First-principles data

Calculations on a Ga atom (bonded to 5 O; 3.33 Å from the defect) at an O vacancy holding one H (charge -1; as H on metal; the missing O was bonded to 1 In and 2 Ga; nearest metals Ga at 1.4 Å, Ga at 1.6 Å, In at 2.4 Å, Ga at 2.9 Å and Ga at 3.4 Å) in amorphous In-Ga-O with In:Ga = 1:5 with LAK on r2SCAN geometries (remark: such values missed their lab check; a learned potential made the glass; metals trap two of the electrons, and in HSE06 such forms are almost never as stable as charge +1) yield a gallium-71 quadrupolar coupling C_Q of -16.7 MHz.
With HSE06 on r2SCAN geometries, we obtain for a Ga atom (bonded to 4 O; 3.79 Å from the defect) at an O vacancy (charge +2; the missing O was bonded to 1 Ga and 2 Zn; nearest metals Zn at 1.7 Å, Ga at 2.6 Å, Zn at 3.1 Å, Zn at 3.2 Å and Ga at 3.3 Å) in amorphous Ga-Zn-O with Ga:Zn = 1:2 (remark: such values missed their lab check; a learned potential made the glass) a gallium-71 quadrupolar coupling C_Q of -9.8 MHz.
Calculations on a Ga atom (bonded to 4 O; 3.21 Å from the defect) at an O vacancy holding one H (charge +1; as H on metal; the missing O was bonded to 1 Ga and 3 Zn; nearest metals Ga at 1.8 Å, Zn at 2.1 Å, Zn at 2.6 Å, Zn at 2.8 Å and Ga at 3.2 Å) in amorphous Ga-Zn-O with Ga:Zn = 1:5 with LAK on r2SCAN geometries (remark: such values missed their lab check; a learned potential made the glass) yield a gallium-71 quadrupolar coupling C_Q of -11.0 MHz.
Calculations on a Ga atom (bonded to 4 O; 2.15 Å from the defect) at an O vacancy (charge 0; the missing O was bonded to 3 Ga; nearest metals Ga at 1.5 Å, Ga at 1.6 Å, Ga at 2.1 Å, Ga at 3.6 Å and Ga at 3.7 Å) in amorphous Ga-Zn-O with Ga:Zn = 5:1 with LAK on r2SCAN geometries (remark: such values missed their lab check; a learned potential made the glass) yield a gallium-71 quadrupolar coupling C_Q of 39.3 MHz.